Calculated properties

With DFT-PBEsol, we obtain for In3Ta in P4/mmm a mass per unit volume of 10.29 g/cm^3, an average nearest-neighbor distance of 3.034 Å, a mean separation ⟨d⟩ between tantalum and its 8 closest neighbors of 3.044 Å and a mean separation ⟨d⟩ between indium and its 8 closest neighbors of 3.044 Å. With DFT-PBE, we obtain for W2TaHf3N6 in P-6 a mass per unit volume of 13.77 g/cm^3, an average nearest-neighbor distance of 2.131 Å, an a of 5.255 Å, a unit-cell edge length c of 5.892 Å, a mean separation ⟨d⟩ between tungsten and its 6 closest neighbors of 2.136 Å and a mean separation ⟨d⟩ between tantalum and its 6 closest neighbors of 2.209 Å. With DFT-PBEsol, we obtain for ZrBaO3 in I4/mcm a mass per unit volume of 6.296 g/cm^3, an average nearest-neighbor distance of 2.240 Å, an a of 5.899 Å, a unit-cell edge length c of 8.384 Å and a mean separation ⟨d⟩ between zirconium and its 6 closest neighbors of 2.096 Å. When ZrBaO3 (perovskite type, Pm-3m) is measured, the density is 6.232 g/cm³ (X-ray cell volume). With DFT-PBEsol, we obtain for ZnCd3TeS3 in R3m a mass per unit volume of 5.114 g/cm^3, an average nearest-neighbor distance of 2.452 Å, an a of 8.277 Å, a unit-cell edge length c of 10.28 Å, a mean separation ⟨d⟩ between tellurium and its 4 closest neighbors of 2.699 Å and a mean separation ⟨d⟩ between sulfur and its 4 closest neighbors of 2.503 Å. Calculations on BiSr2Ba2Sb in Imm2 with DFT-PBEsol yield a mass per unit volume of 5.413 g/cm^3, an average nearest-neighbor distance of 3.459 Å, an a of 5.079 Å, a lattice parameter b of 5.155 Å, a unit-cell edge length c of 18.29 Å and a mean separation ⟨d⟩ between barium and its 5 closest neighbors of 3.611 Å. With DFT-PBE, we obtain for TiMoWNiGe8 in Pm a mass per unit volume of 8.226 g/cm^3, an average nearest-neighbor distance of 2.573 Å, an a of 6.585 Å, a lattice parameter b of 3.505 Å, a unit-cell edge length c of 8.490 Å and a β (conventional cell) of 94.81 degrees. With DFT-PBEsol, we obtain for Ba2Si3Ge in Imm2 a mass per unit volume of 4.701 g/cm^3, an average nearest-neighbor distance of 2.685 Å, an a of 4.558 Å, a lattice parameter b of 4.707 Å, a unit-cell edge length c of 14.21 Å and a mean separation ⟨d⟩ between germanium and its 3 closest neighbors of 2.568 Å. With PBE+D3(BJ), we obtain for Hf2SeS3 in Cm a mass per unit volume of 6.610 g/cm^3, an average nearest-neighbor distance of 2.558 Å, an a of 13.29 Å, a lattice parameter b of 3.634 Å, a unit-cell edge length c of 6.286 Å and a β (conventional cell) of 118.2 degrees. With DFT-PBEsol, we obtain for RbCs3O2 in Pn-3m a mass per unit volume of 5.003 g/cm^3, an average nearest-neighbor distance of 3.030 Å, an a of 6.998 Å, a mean separation ⟨d⟩ between rubidium and its 4 closest neighbors of 3.030 Å and a mean separation ⟨d⟩ between cesium and its 4 closest neighbors of 3.030 Å. Calculations on CsRbGe2Cl6 in Pm with DFT-PBEsol yield a mass per unit volume of 3.069 g/cm^3, an average nearest-neighbor distance of 2.542 Å, an a of 5.830 Å, a lattice parameter b of 7.013 Å, a β (conventional cell) of 106.4 degrees and a mean separation ⟨d⟩ between rubidium and its 10 closest neighbors of 3.513 Å. Calculations on SbAsS3 in Pmn21 with PBE+D3(BJ) yield a mass per unit volume of 4.364 g/cm^3, an average nearest-neighbor distance of 2.411 Å, an a of 3.695 Å, a lattice parameter b of 11.14 Å, a unit-cell edge length c of 10.83 Å and a mean separation ⟨d⟩ between antimony and its 3 closest neighbors of 2.574 Å. In experiments on SbAsS3 (getchellite, P21/c), the density is 4.02 g/cm³ (from X-ray cell). With DFT-PBE, we obtain for In3TlCdAs4Se in R3m a mass per unit volume of 5.724 g/cm^3, an average nearest-neighbor distance of 2.674 Å, an a of 4.400 Å, a unit-cell edge length c of 53.98 Å, a mean separation ⟨d⟩ between indium and its 4 closest neighbors of 2.684 Å and a mean separation ⟨d⟩ between thallium and its 4 closest neighbors of 2.725 Å.